Computed values

V3Cr2 (I4/mmm) was studied in r2SCAN meta-GGA, where its volume per atom equals 12.4 A^3/atom.
Within DFT (PBEsol), IrNi5 (Cmmm) (lattice fixed to that of CoNi5) is found to have a net spin moment of 0.25 μB/atom.
Ba2IrRuIn4 (Amm2) was studied in PET-OMat-S (machine-learned potential), where its E_f equals -0.25 eV atom⁻¹.
Within r2SCAN meta-GGA, La3GeS2 (C2/c) is found to have a mass density of 5.586 g/cm^3, a mean nearest-neighbor separation of 3.010 Å, an a of 7.379 Å, a unit cell dimension b of 12.78 Å, a c of 7.404 Å and an angle β between the conventional lattice vectors a and c of 109.5 deg.
MnFe8Pd2Ni (Pmm2) was studied in HSE12, where its computed bandgap equals 0.00 eV.
Hf4MnGa (P4/mcc) was studied in SevenNet-0 (machine-learned potential), where its volume per atom equals 19.4 A^3/atom.
CoPt5Zn4 (P4/mmm) was studied in DFT (PBEsol), where its net spin moment equals 0.24 μB/atom.
NbVIr10 (C2/m) was studied in PET-MAD-S 1.6 (machine-learned potential), where its E_f equals -0.36 eV atom⁻¹.
Within HSE06 hybrid DFT, DyInCu3Au (R3m) (remark: doubtful) is found to have a DOS within ~0.2 eV of E_F of 0.054 states/eV per atom.
Ba3Mg4Zn2Sb6 (P31m) (-0.8% uniaxial strain along [11-20]) was studied in PET-MAD-S 1.6 (machine-learned potential), where its volume per atom equals 31.1 A^3/atom.
Co2Ga3 (P-3m1) was studied in SevenNet-0 (machine-learned potential), where its elastic tensor component C44 equals 36.34 GPa, its Poisson's ratio (Hill) equals 0.349, its speed of sound (longitudinal, polycrystalline) equals 4.785 km s⁻¹, its shear sound speed (polycrystalline) equals 2.303 km s⁻¹ and its Debye temperature Θ_D from the average sound velocity equals 322.1 K.
Cr2Ru (Fd-3m) (external pressure of 4.5 GPa) was studied in r2SCAN meta-GGA, where its DOS within ~0.2 eV of E_F equals 0.734 states/eV per atom.
MgRh4CoGa2 (P4/mmm) was studied in DFT (PBEsol), where its volume per atom equals 13.4 A^3/atom.
SrSiS3 (Pm-3m) was studied in MACE-MPA-0 (machine-learned potential), where its E_f equals -0.91 eV atom⁻¹.
Within r2SCAN meta-GGA, NaAlSSe (R3m) is found to have a computed bandgap of 2.31 eV.
Within r2SCAN meta-GGA, LiAgB2S4 (I-4) is found to have an electron effective mass m* of 0.44 mₑ.
KH2PO3S (Cm) was studied in WC, where its computed direct gap E_g,dir equals 4.663 eV.
A two-dimensional crystal of GeSb2Se4 was studied in HSE06 hybrid DFT, where its computed direct gap E_g,dir equals 0.646 eV.
MnFePtNi5 (Amm2) (lattice fixed to that of MnFeCoNi5) was studied in DFT (PBEsol), where its speed of sound (longitudinal, polycrystalline) equals 6.376 km s⁻¹, its shear sound speed (polycrystalline) equals 3.358 km s⁻¹ and its Debye temperature Θ_D from the average sound velocity equals 507.6 K.
Measurements on MnB2 (P6/mmm) find an ordered moment of 2.6 μB (for Mn, 77 K). MnB2 (P6/mmm) was studied in DFT-LDA, where its DOS within ~0.4 eV of E_F equals 0.324 states/eV per atom, its maximum site-projected spin moment equals 1.922 Bohr magnetons, its magnetocrystalline anisotropy energy E_MCA (positive favors an easy axis) equals -0.033 meV atom⁻¹, its magnetocrystalline anisotropy energy per unit volume (positive values favor an easy axis) equals -0.738 MJ/m³ and its orbital moment of the most magnetic element equals 0.007 Bohr magnetons.
Within DFT (PBEsol), Sc2InS (R-3m) is found to have a lowest zone-centre optic mode frequency (negative when imaginary) of 102.3 1/cm.
Within HSE06 hybrid DFT, BaSrHfS4 (Cmcm) is found to have a volume per atom of 26.7 A^3/atom.
Within LAK, Mo2VSi2 (P4/mbm) (-1.2% equibiaxial strain in (001)) is found to have a DOS within ~0.2 eV of E_F of 0.650 states/eV per atom.
Within DFT-LDA, CdMn3Se2Te2 (R3m) (at 0.5 GPa) (remark: not the ground state) is found to have a computed bandgap of 0.00 eV.
La2FeIr4Ga3 (P-4m2) was studied in DFT (PBEsol) (remark: not the ground state), where its volume per atom equals 18.2 A^3/atom.
Within r2SCAN meta-GGA, YWO4 (I4_1/a) (external pressure of 12 GPa) is found to have a volume per atom of 11.5 A^3/atom.
Within MACE-MPA-0+D3(BJ) (machine-learned potential), Cd3MnS3Se (Amm2) is found to have a volume per atom of 25.0 A^3/atom.
Within TM, Ti3Cu2Al (P4/mmm) (remark: doubtful: it includes the strain energy of another functional's geometry) is found to have an E_f of -0.16 eV atom⁻¹.
InSc3O6 (Cm) was studied in DFT (PBEsol), where its static k value equals 19.4.
Within r2SCAN meta-GGA, InGa5P2Sb4 (P3m1) is found to have a volume per atom of 26.9 A^3/atom.
C6H14O5 (C2) (external pressure of 3 GPa) was studied in PET-OMat-S+D3(BJ) (machine-learned potential), where its lowest zone-centre optic mode frequency (negative when imaginary) equals 111.1 1/cm.
Within HSE06 hybrid DFT, MgSc2Fe (P4/mmm) (remark: doubtful: differences from other cells or methods may come from unequal k-meshes, smearings or other settings) is found to have a shear modulus (VRH average) of 57.12 GPa, a modulus of elasticity (Hill average) of 136.0 GPa, an elastic tensor component C11 of 190.5 GPa, an elastic tensor component C12 of 11.89 GPa, an elastic tensor component C13 of 44.86 GPa and an elastic tensor component C33 of 94.56 GPa.